Computed values

hexagonal U₂Mo, (0001)-oriented surface; r²SCAN+rVV10; vacuum work function: 4.03 eV